DFT results

DFT-r2SCAN predicts that an O atom (bonded to 3 In and 1 Ga; to 2 In and 1 Ga without the defect; 3.04 Å from the defect) at an O vacancy holding one H (charge -1; as H on metal; the missing O was bonded to 3 In and 1 Zn; nearest metals Ga at 1.6 Å, In at 1.7 Å, In at 2.4 Å, Zn at 3.0 Å and In at 3.6 Å) in amorphous 2:1:1 indium-gallium-zinc oxide (remark: such values missed their lab check; a learned potential made the glass; metals trap two of the electrons, and in HSE06 such forms are almost never as stable as charge +1) has a nuclear quadrupole coupling constant C_Q of ¹⁷O of 4.09 MHz and an asymmetry parameter η of the electric field gradient tensor of 0.70.
HSE06 on r2SCAN geometries predicts that an O atom (bonded to 1 In, 1 Ga and 1 Zn; 3.93 Å from the defect) at interstitial H (charge +1; as a hydroxyl; nearest metals Ga at 2.2 Å, Zn at 2.3 Å, Zn at 2.4 Å, In at 3.1 Å and Ga at 3.1 Å) in low-density a-InGaZnO4 model with ρ = 4.75 g·cm⁻³ (remark: such values missed their lab check; a learned potential made the glass; includes a lasting rearrangement of the glass) has a nuclear quadrupole coupling constant C_Q of ¹⁷O of 4.46 MHz.
LAK on r2SCAN geometries predicts that an O atom (of a hydroxyl; neighbours In at 2.17 Å (which has 6 O), In at 2.24 Å (6 O), In at 2.28 Å (6 O); H at 0.988 Å; 0.99 Å from the defect) at interstitial H (charge +1; as a hydroxyl; nearest metals In at 2.3 Å, Ga at 2.6 Å, In at 2.6 Å, In at 2.7 Å and Ga at 2.9 Å) in amorphous 2:2:1 indium-gallium-zinc oxide (remark: such values missed their lab check; a learned potential made the glass) has a nuclear quadrupole coupling constant C_Q of ¹⁷O of -4.73 MHz and an asymmetry parameter η of the electric field gradient tensor of 0.58.
DFT-r2SCAN predicts that an O atom (bonded to 2 In and 2 Zn; 2.24 Å from the defect) at an O vacancy (charge +2; the missing O was bonded to 1 In and 4 Zn; nearest metals Zn at 2.0 Å, Zn at 2.0 Å, In at 2.3 Å, Zn at 2.8 Å and Zn at 2.9 Å) in amorphous In-Zn oxide (In:Zn = 1:3) (remark: such values missed their lab check; a learned potential made the glass) has a nuclear quadrupole coupling constant C_Q of ¹⁷O of 1.41 MHz and an asymmetry parameter η of the electric field gradient tensor of 0.29.
HSE06 on r2SCAN geometries predicts that an O atom (bonded to 1 In, 2 Ga and 1 Zn; 3.17 Å from the defect) at an O vacancy holding one H (charge +1; as H on metal; the missing O was bonded to 3 Ga; nearest metals Ga at 1.9 Å, Ga at 2.3 Å, Ga at 2.3 Å, Zn at 2.5 Å and Ga at 3.4 Å) in amorphous 1:2:1 indium-gallium-zinc oxide (remark: such values missed their lab check; a learned potential made the glass) has a nuclear quadrupole coupling constant C_Q of ¹⁷O of 1.77 MHz.
DFT-r2SCAN gives an O atom (bonded to 2 In and 2 Zn; 3.52 Å from the defect) at interstitial H (charge -1; as a hydroxyl; nearest metals Ga at 2.4 Å, In at 2.6 Å, In at 2.7 Å, Zn at 3.3 Å and In at 3.6 Å) in amorphous 3:1:2 indium-gallium-zinc oxide (remark: such values missed their lab check; a learned potential made the glass; it may ionize in a larger cell; metals trap two of the electrons, and in HSE06 such forms are almost never as stable as charge +1) a nuclear quadrupole coupling constant C_Q of ¹⁷O of 3.94 MHz and an asymmetry parameter η of the electric field gradient tensor of 0.17.
LAK on r2SCAN geometries gives an O atom (bonded to 3 In and 1 Zn; 3.08 Å from the defect) at an O vacancy holding two H (charge 0; as two H on metals; the missing O was bonded to 3 In and 1 Zn; nearest metals In at 1.9 Å, In at 2.5 Å, In at 2.5 Å, Zn at 2.6 Å and In at 3.6 Å) in amorphous 5:1:3 indium-gallium-zinc oxide (remark: such values missed their lab check; a learned potential made the glass) a nuclear quadrupole coupling constant C_Q of ¹⁷O of -3.01 MHz.
DFT-r2SCAN predicts that an O atom (bonded to 1 In, 1 Ga and 2 Zn; 3.18 Å from the defect) at an O vacancy (charge 0; the missing O was bonded to 1 In, 1 Ga and 1 Zn; nearest metals Ga at 1.4 Å, Zn at 2.0 Å, In at 2.0 Å, In at 3.3 Å and Zn at 3.4 Å) in amorphous 2:3:1 indium-gallium-zinc oxide (remark: such values missed their lab check; a learned potential made the glass) has a nuclear quadrupole coupling constant C_Q of ¹⁷O of -2.74 MHz and an asymmetry parameter η of the electric field gradient tensor of 0.76.